Q: What does PET-OMat-S (machine-learned potential) give for tetragonal NbGeSb (P4/nmm, no. 129)?
A: The volume is 20 Å³ per atom.

Q: What does DFT (PBEsol) give for Cd3ZnSe4 (Amm2)?
A: The volume is 27 Å³ per atom.

Task: estimate the SevenNet-l3i5 (machine-learned potential) result for TaNb3P4 (Cm).
Answer: volume 16 Å³ per atom

Task: estimate the PBE+D3(BJ) result for monoclinic ZrTiCl8 (P2, no. 3).
Answer: volume 26 Å³ per atom

Task: estimate the PET-MAD-S 1.6 (machine-learned potential) result for monoclinic In3GaP3As (Pm, no. 6).
Answer: volume 25 Å³ per atom

Q: What does PBE+D3(BJ) give for monoclinic TiSnSe4 (P21/m, no. 11)?
A: The volume is 23 Å³ per atom.

Q: What does DFT (PBE) give for trigonal HfWC (P3m1, no. 156)?
A: The volume is 14 Å³ per atom.

Task: estimate the DFT (PBEsol) result for monoclinic GeC3Si12 (Pm, no. 6).
Answer: volume 16 Å³ per atom